Simulation summary

Q: What does PET-MAD-S 1.6 (machine-learned potential) give for Pt2IBr3 (space group P1, No. 1) (-2% biaxial strain in the (001) plane)?
A: The strain energy Es is 1.217 meV atom⁻¹ and the average of the two in-plane principal stresses (tension taken as positive) is -0.293 GPa.

Q: What does hybrid DFT (HSE06) give for InAl2N3 (space group P-3m1, No. 164) (at 6 GPa)?
A: The calculated band gap Eg is 4.0 eV.

Task: estimate the PET-MAD-S 1.6 (machine-learned potential) result for ScAgSSe (space group R3m).
Answer: lowest zone-center optical phonon frequency (negative if imaginary) 57.40 cm^-1

Task: estimate the DFT (r2SCAN) result for Cu3Nb2O8 (space group P-1) (remark: not the ground state).
Answer: volume 12 Å³/atom